Computed values

HfZrO$_4$ (HZO) (No. 7), nearest-neighbor Sc$_{\mathrm{Hf}}$–Ta$_{\mathrm{Hf}}$ pair, ordered alloy, lowest-energy configuration for each charge state by r2SCAN (remark: not checked against measurements) => charge-state +1 relaxation volume, Fermi level pinned to the valence band edge -2.8 Å3, ΔV$_{rel}$ (q = +1, E$_F$ = E$_C$) -0.8 Å3
α-quartz germanium oxide (No. 152), nearest-neighbor Al$_{\mathrm{Ge}}$–F$_{\mathrm{O}}$ pair, energetically preferred configuration in each charge state by r2SCAN (remark: not checked against measurements) => relaxation volume in charge state 0 3.9 Å3, formation energy sensitivity to equibiaxial tensile strain in the (001) plane for the defect with charge 0, ∂E$_{form}$/∂ε -16 meV/%, lowest slope of formation energy vs. tensile strain among defect orientations, uniaxial stress along [100], charge 0 -19 meV/%, maximum ∂E$_{form}$/∂ε over orientations, uniaxial tension along [100] with lateral relaxation, charge state 0 4 meV/%
rutile SnO2 (P42/mnm), interstitial Pd, in the lowest form on its migration path by HSE06 (remark: not checked against measurements) => charge-state +2 relaxation volume, Fermi level pinned to the valence band edge 13.2 Å3, ΔV$_{rel}$ (q = +2, E$_F$ = E$_C$) 30.8 Å3
monoclinic zirconium oxide (No. 14), nearest-neighbor Mg$_{\mathrm{Zr}}$–Ta$_{\mathrm{Zr}}$ pair, energetically preferred configuration in each charge state by r2SCAN (remark: not checked against measurements) => charge-state -1 relaxation volume, Fermi level pinned to the valence band edge -2.9 Å3, ΔV$_{rel}$ (q = -1, E$_F$ = E$_C$) -3.0 Å3, slope of defect formation energy vs. (001) biaxial tensile strain, charge state -1, Fermi level at VBM 86 meV/%, strain coefficient of the formation energy for uniaxial stress along [100], tension positive, charge state q = -1, E$_F$ = VBM -19 meV/%
bixbyite In2O3 (Ia-3), Mg on In's site next to N on O's site, in its lowest form at each charge by HSE06 (remark: the pair may not be bound; not checked against measurements) => charge-state -1 relaxation volume, Fermi level pinned to the valence band edge -0.5 Å3, ΔV$_{rel}$ (q = -1, E$_F$ = E$_C$) -6.4 Å3
zinc-blende SiGe (F-43m), Re on Si's site, an ordered alloy, in its lowest form at each charge by DD-r2SCAN (remark: not checked against measurements) => relaxation volume in charge state 0 3.5 Å3, min. slope of formation energy vs. (001) biaxial tensile strain across orientational variants of the defect, charge 0 -32 meV/%, largest (most positive or least negative) strain derivative of the formation energy among defect orientations, (001) biaxial tension, q = 0 -9 meV/%, lowest slope of formation energy vs. tensile strain among defect orientations, uniaxial stress along [110], charge 0 -15 meV/%, maximum ∂E$_{form}$/∂ε over orientations, uniaxial tension along [110] with lateral relaxation, charge state 0 -5 meV/%
hcp cobalt (No. 194), nearest-neighbor W$_{\mathrm{Co}}$–Va$_{\mathrm{Co}}$ pair, most stable configuration on the diffusion path by RPBE (remark: this method missed its lab check) => Ω$_{rel}$ 1.2 Å3
monoclinic hafnium dioxide, nearest-neighbor Sc$_{\mathrm{Hf}}$–Sc$_{\mathrm{Hf}}$ pair, energetically preferred configuration in each charge state by HSE06 (remark: not checked against measurements) => relaxation volume in charge state 0 -0.3 Å3, formation energy sensitivity to equibiaxial tensile strain in the (001) plane for the defect with charge 0, ∂E$_{form}$/∂ε -26 meV/%, dE_f/dε (uniaxial stress ∥ [100], tensile ε > 0, q = 0) -27 meV/%
monoclinic gallia, nearest-neighbor Zn$_{\mathrm{Ga}}$–H$_{\mathrm{i}}$ pair, energetically preferred configuration in each charge state by DD-r2SCAN (remark: not checked against measurements) => charge-state +1 relaxation volume, Fermi level pinned to the valence band edge 6.5 Å3, ΔV$_{rel}$ (q = +1, E$_F$ = E$_C$) 13.7 Å3
ZrSiO4 (I41/amd), F on O's site next to La on Zr's site, in its lowest form at each charge by HSEsol (remark: not checked against measurements) => relaxation volume in charge state 0 16.4 Å3, formation energy sensitivity to equibiaxial tensile strain in the (001) plane for the defect with charge 0, ∂E$_{form}$/∂ε -300 meV/%, lowest slope of formation energy vs. tensile strain among defect orientations, uniaxial stress along [100], charge 0 -154 meV/%, maximum ∂E$_{form}$/∂ε over orientations, uniaxial tension along [100] with lateral relaxation, charge state 0 -130 meV/%
zinc-blende ZnS (F-43m), interstitial Ga, in the lowest form on its migration path by PBEsol (remark: a rival form or path lies close; not checked against measurements) => charge-state +3 relaxation volume, Fermi level pinned to the valence band edge 29.7 Å3, ΔV$_{rel}$ (q = +3, E$_F$ = E$_C$) 56.0 Å3
cuprite dicopper oxide, nearest-neighbor Zn$_{\mathrm{Cu}}$–H$_{\mathrm{i}}$ pair, energetically preferred configuration in each charge state by HSE06 (remark: not checked against measurements) => relaxation volume in charge state 0 5.3 Å3, min. slope of formation energy vs. (001) biaxial tensile strain across orientational variants of the defect, charge 0 -32 meV/%, largest (most positive or least negative) strain derivative of the formation energy among defect orientations, (001) biaxial tension, q = 0 30 meV/%, lowest slope of formation energy vs. tensile strain among defect orientations, uniaxial stress along [110], charge 0 -12 meV/%, maximum ∂E$_{form}$/∂ε over orientations, uniaxial tension along [110] with lateral relaxation, charge state 0 13 meV/%
wurtzite AlN (P63mc), C on N's site next to Ga on Al's site, in its lowest form at each charge by r2SCAN (remark: not checked against measurements) => charge-state +1 relaxation volume, Fermi level pinned to the valence band edge 6.2 Å3, ΔV$_{rel}$ (q = +1, E$_F$ = E$_C$) 12.9 Å3, slope of defect formation energy vs. (001) biaxial tensile strain, charge state +1, Fermi level at VBM -48 meV/%, minimum ∂E$_{form}$/∂ε over orientations, uniaxial tension along [100] with lateral relaxation, charge state +1, Fermi level at E$_v$ -54 meV/%, upper limit over orientations of the formation energy vs. tensile strain slope, uniaxial stress along [100], charge +1, Fermi energy at the valence band edge 3 meV/%
4H-silicon carbide, complex of a C-on-Si antisite and vanadium incorporated on the Si sublattice, energetically preferred configuration in each charge state by HSE06 (remark: not checked against measurements) => relaxation volume in charge state 0 -6.7 Å3, formation energy sensitivity to equibiaxial tensile strain in the (001) plane for the defect with charge 0, ∂E$_{form}$/∂ε 140 meV/%, lowest slope of formation energy vs. tensile strain among defect orientations, uniaxial stress along [100], charge 0 23 meV/%, maximum ∂E$_{form}$/∂ε over orientations, uniaxial tension along [100] with lateral relaxation, charge state 0 73 meV/%
cubic scandium(III) oxide, nearest-neighbor F$_{\mathrm{O}}$–Zr$_{\mathrm{Sc}}$ pair, energetically preferred configuration in each charge state by r2SCAN (remark: not checked against measurements) => relaxation volume in charge state 0 7.2 Å3, min. slope of formation energy vs. (001) biaxial tensile strain across orientational variants of the defect, charge 0 -98 meV/%, largest (most positive or least negative) strain derivative of the formation energy among defect orientations, (001) biaxial tension, q = 0 -86 meV/%, lowest slope of formation energy vs. tensile strain among defect orientations, uniaxial stress along [110], charge 0 -49 meV/%, maximum ∂E$_{form}$/∂ε over orientations, uniaxial tension along [110] with lateral relaxation, charge state 0 -17 meV/%
theta-aluminium oxide, nearest-neighbor Hf$_{\mathrm{Al}}$–Si$_{\mathrm{Al}}$ pair, energetically preferred configuration in each charge state by HSE06 (remark: not checked against measurements) => relaxation volume in charge state 0 13.2 Å3, formation energy sensitivity to equibiaxial tensile strain in the (001) plane for the defect with charge 0, ∂E$_{form}$/∂ε -102 meV/%, dE_f/dε (uniaxial stress ∥ [100], tensile ε > 0, q = 0) 45 meV/%